First-principles data

With PBEsol+D3, we obtain for ordered GaSe0.5S0.5 (P63mc) a CBM effective mass of 0.44 m_0. Calculations on CsH2SbO4 (P21) (-1.5% biaxial strain in the (001) plane) with PBE+D3 yield a CBM effective mass of 0.63 m_0. With PET-MAD-S 1.6+D3(BJ) (machine-learned potential), we obtain for ordered Cd0.8Hg0.2S (Imm2) ((001) plane strained biaxially by +3%) a lowest optical-branch frequency at the BZ center (negative for an imaginary mode) of 27.95 1/cm. Calculations on Fe3 Ni5 (Pm) with MACE-MPA-0 (machine-learned potential) yield a heat of formation of -0.01 eV per atom. With PBE0, we obtain for Ga1 In1 O6 Y2 (R3) a computed energy band gap of 5.22 eV. With LDA, we obtain for Bi1 P1 Pb2 S6 (C2/m) (remark: doubtful: the average over energy may be far from the value at the Fermi level itself, and can even change the other way) a N(E) within ~0.2 eV of EF of 0.279 states/eV per atom. Calculations on a sheet of Bi2STe2 with HSE03 (remark: doubtful) yield an EA of 5.03 eV. With SevenNet-0 (machine-learned potential), we obtain for Al2 S2 Te1 (I41md) a lowest optical-branch frequency at the BZ center (negative for an imaginary mode) of 55.33 1/cm. With EAM (force field), we obtain for Mo1 W2 Zr1 (P2/m) a volume per atom of 17.0 A^3/atom. Calculations on Co7 Ru1 (Cmm2) with PET-OMat-S (machine-learned potential) yield a volume per atom of 11.1 A^3/atom. Calculations on a two-dimensional crystal of Bi1 I6 Sb1 with PBEsol yield a unit-cell parameter a of 7.504 Å, an average nearest-neighbour interatomic distance of 3.022 Å, a thickness d from the bottommost to the topmost atom of 3.572 Å, a distance from iodine to the closest atom in its first coordination shell of 3.014 Å and a maximum first-shell I–neighbour separation r_max of 3.072 Å. Calculations on Lu1 Ni2 Si2 (I4/mmm) with MS2 yield a computed energy band gap of 0.00 eV.